First-principles data

## V_O filled by one H in low-density amorphous InGaZnO4 (mass density 4.75 g/cm³), charge +1, with H bonded to Zn at 1.78 Å, In at 1.97 Å, Zn at 1.97 Å, and 2.72 Å from the nearest O
r²SCAN results
remark: a learned potential made the glass; this method's wavenumbers just missed their lab check
highest H vibrational frequency in the harmonic approximation: 1266 1/cm
Bader charge of H: -0.47 e

## gas-phase dissociative electron attachment e⁻ + GeH3(tBu) → GeH3⁻ + tBu
r2SCAN-D4//ωB97X-D3(BJ) results
remark: not checked against measurements
0 K thermochemical threshold energy: 1.05 eV

## CH2CHCHCH2* dissociation to CH2CHCHCH* + H* at the (10-11) surface of ruthenium
rev-vdW-DF2 results
remark: not checked against measurements
ΔrE for separately adsorbed species: -0.34 eV

## Si0.5Ge0.5(100)-(2×1), with one H on each dimer atom, etch step (*Ge)2(*GeH)SiH + Cl2(g) → (*Ge)2SiHCl + *GeHCl (Cl2 breaking the Si-Ge dimer bond), at a site where one Si atom starts bonded to H at 1.49, Ge at 2.38, Ge at 2.39, Ge at 2.44 Å, 1.22 nm² cell
rev-vdW-DF2//r2SCAN+rVV10 results
remark: not checked against measurements; one random arrangement of the alloy
initial-state adsorption energy E_ads (negative values indicate binding): -0.24 eV
E(product) − E(separated reactants): -2.95 eV
reaction energy relative to the separated reactants, at the most favorable site found: -3.10 eV